compound & symmetry & case & functional & remark & result & measured \\
\hline
Ba$_{2}$VWO$_{6}$ & Fm-3m, cubic & - & r2SCAN+U & - & largest local moment 2.04 μ_B; saturation magnetization 0.00 T; lowest energy among non-FM spin configurations, referenced to FM -63 meV per magnetic atom & - \\
FePd$_{3}$ & Pmmn, orthorhombic & - & DFT (r2SCAN) & - & largest local moment 3.54 μ_B; saturation magnetization 0.86 T; magnitude of the spin polarisation P at the Fermi energy 32 %; lowest energy among non-FM spin configurations, referenced to FM 98 meV per magnetic atom & FePd3 (Cu3Au type, Pm-3m): ordered moment 2.7 μB (for Fe), saturation moment per atom 1 μB (approximate value) \\
Ge$_{6}$W$_{8}$Mo$_{3}$As$_{6}$Te$_{5}$Se$_{2}$S$_{15}$ & P3, trigonal & - & hybrid DFT (HSE06) & - & calculated minimum vertical gap between the valence and conduction bands 0.81 eV & - \\
Tl$_{5}$SrTiVS$_{8}$ & P2$_{1}$2$_{1}$2, orthorhombic & - & r2SCAN+rVV10 & - & cell volume per atom 26.4 A^3/atom & - \\
LiVS2 & C2/m & - & DFT (r2SCAN) & - & largest local moment 1.67 μ_B; saturation magnetization 0.00 T; lowest energy among non-FM spin configurations, referenced to FM -6.2 meV per magnetic atom & - \\
CaPdO$_{3}$ & Cmcm, orthorhombic & - & first-order quasi-harmonic phonons in HSE06 (with r2SCAN's k-mesh correction) & - & mean atomic volume at 300 K from the HSE06 hybrid functional with lattice vibrations included 11.25 A^3/atom; HSE06 share of the thermal expansion from γ > 0 modes offset by γ < 0 modes at 300 K 0.00 % & - \\
Cu$_{3}$ZnS$_{8}$ & R-3, rhombohedral & - & DFT (r2SCAN) & - & smallest principal plasma frequency ħω_p 3.32 eV; second-highest principal plasma energy divided by the highest 1; flat-surface solar absorptance 60 %; visible light transmittance of a film 10 nm thick 82 %; Q$_{LSP}$ (−ε′/ε″) at 633 nm 0.00; reflectance at 633 nm 9 % & - \\
BaPbTi$_{2}$O$_{6}$ & I4mm, tetragonal & (001) facet & DFT (r2SCAN) & may be polar & surface energy γ 0.87 J m⁻² & - \\
CuNi5S4 & C2 & (31-1) surface, no spin & DFT-PBEsol & - & surface energy γ 0.88 J m⁻² & - \\
Nb2VMoSe6 & P63/mcm & - & DFT (r2SCAN) & - & largest local moment 2.41 μ_B; saturation magnetization 0.17 T; lowest energy among non-FM spin configurations, referenced to FM 2.9 meV per magnetic atom & - \\
GeSiS$_{4}$ & P-4m2, tetragonal & (112) facet & r2SCAN+rVV10 & - & surface energy γ 0.70 J m⁻² & - \\
CoSbTe & Pca2$_{1}$, orthorhombic & - & DFT (r2SCAN) & - & formation enthalpy -0.14 eV/atom & - \\
Al$_{6}$TeO$_{12}$ & P-1, triclinic & - & hybrid DFT (HSE06) & - & formation enthalpy -2.68 eV/atom & - \\
La$_{2}$NiSe$_{2}$S$_{2}$ & I4/mmm, tetragonal & gap: own, wavelength: 248, period: 100, width: 30, height: 150 & r2SCAN, with independent particles & - & n$_{film}$(248 nm) 2.88; film extinction coefficient at 248 nm 2.02 & - \\
Mo$_{2}$Tc$_{2}$C & R-3m, rhombohedral & (01-18) facet & DFT (r2SCAN) & - & surface energy γ 1.96 J m⁻² & - \\
Mg$_{2}$Al$_{3}$CrS$_{8}$ & R-3m, rhombohedral & - & DFT (r2SCAN) & the magnetic order is undecided & magnetic moment per atom 0.21 Bohr magnetons per atom & - \\
Hf3TiNi2 & Fd-3m & (110) surface, no spin & DFT (r2SCAN) & - & surface energy γ 2.14 J m⁻² & - \\
PtAlO$_{2}$ & R-3m, rhombohedral & - & DFT (r2SCAN) & - & cell volume per atom 10.4 A^3/atom & - \\
Mo$_{5}$GeB$_{2}$ & I4/mcm, tetragonal & (112) facet & DFT (r2SCAN) & - & surface energy γ 2.69 J m⁻² & - \\
orthorhombic lanthanum scandate & Pnma, orthorhombic & - & Boltzmann equation in r2SCAN & - & off-diagonal share of the lattice thermal conductivity at 300 K from r2SCAN Boltzmann transport 8.46 %; max-to-min anisotropy ratio of the phonon thermal conductivity at 300 K from r²SCAN BTE calculations 1.17; worst-direction phonon thermal conductivity k$_{ph}$ at 300 K (Boltzmann transport, r2SCAN) 4.73 W/m·K; mean ratio of phonon line width to phonon frequency at 300 K (DFT-BTE, r2SCAN) 2.63 %; average lattice thermal conductivity at 300 K (r2SCAN) 5.2 W/m·K & - \\
ScGa$_{2}$RhO$_{6}$ & P-1, triclinic & - & G0W0 with spin-orbit coupling & - & calculated bandgap 3.15 eV & - \\
HfO2 & Pbcn & temperature: 300, grain: 20 & Boltzmann equation in PET-MAD, on a structure that the potential relaxed and DFT didn't & - & relative coherence contribution to the lattice thermal conductivity at 300 K (BTE, machine-learned potential) 3.00 %; fraction of the scattering of heat-carrying phonons arising from four-phonon (4ph) processes at 300 K in a Boltzmann transport calculation with a machine learning interatomic potential (MLIP) 3.0 %; MFP below which phonons contribute 50% of κ$_{lat}$ at 300 K (ML potential, BTE) 36.2 nm; 300 K lattice thermal conductivity (LTC) along a from the Peierls–Boltzmann equation using a machine-learned potential 14.46 W/m·K; bb component of the lattice thermal conductivity tensor at 300 K (BTE with MLIP force constants) 8.76 W/m·K; c-axis κ$_{lat}$ at 300 K from Boltzmann transport with a machine-learned force field 14.43 W/m·K & HfO2 (phase not stated): thermal conductivity 1.14 W/(m K) (298 to 698 K), thermal conductivity 1.73 W/(m K) (ceramic, density 9.0 g/cm3) \\
CuZnTiO$_{4}$ & Imma, orthorhombic & - & DFT (r2SCAN) & - & magnetic moment per atom 0.00 Bohr magnetons per atom & - \\
MoTc4Si3 & I4/mcm & (001) surface & DFT (r2SCAN) & - & vacuum work function 4.46 eV & - \\
Li4CuZnGe2 & P-4m2 & - & r2SCAN+rVV10 & - & smallest principal plasma frequency ħω_p 5.37 eV; second-highest principal plasma energy divided by the highest 1; flat-surface solar absorptance 44 %; visible light transmittance of a film 10 nm thick 64 %; Q$_{LSP}$ (−ε′/ε″) at 633 nm 0.00; reflectance at 633 nm 13 % & - \\
Si$_{3}$As$_{4}$O$_{12}$ & C2, monoclinic & - & DFT (r2SCAN) & - & calculated bandgap 4.16 eV & - \\
Mo$_{8}$BS$_{16}$Br$_{3}$ & R32, rhombohedral & - & r2SCAN+rVV10 & - & formation enthalpy -0.92 eV/atom & - \\
Na$_{3}$SnBi$_{2}$ & P4/mmm, tetragonal & - & r2SCAN+rVV10 & - & magnetic moment per atom 0.00 Bohr magnetons per atom & - \\
Rh$_{3}$Ga$_{3}$Ge$_{4}$ & Im-3m, cubic & - & DFT (r2SCAN) & - & magnetic moment per atom 0.00 Bohr magnetons per atom & - \\
PbSnSe$_{2}$ & P2$_{1}$/c, monoclinic & temperature: 600, bands: hse06, carriers: electrons, doping: 19 & perturbation theory (r2SCAN) & - & ε$_{inf}$ specified in the AMSET settings 14.3 & - \\
KNaLiAs & Pmn21 & - & hybrid DFT (HSE06) & - & lattice thermal conductivity κ$_{a}$ at 300 K (Boltzmann transport, HSE06 hybrid functional) 1.09 W/m·K; HSE06 phonon thermal conductivity in the b direction at 300 K from Boltzmann transport theory 0.68 W/m·K; HSE06 κ$_{ph}$(300 K) along the crystallographic c axis from the Peierls–Boltzmann equation 0.86 W/m·K; phonon mean free path at which the normalized cumulative κ$_{L}$ reaches 0.5 (BTE with HSE06, T = 300 K) 6.4 nm; HSE06-BTE average κ$_{lat}$ at 300 K with no isotope scattering 0.88 W/m·K; four-phonon scattering fraction for heat-carrying phonons at 300 K (BTE, HSE06) 13.4 % & - \\
KNaNbOF$_{5}$ & Pna2$_{1}$, orthorhombic & - & DD-r2SCANH with spin-orbit coupling & - & calculated bandgap 9.84 eV & - \\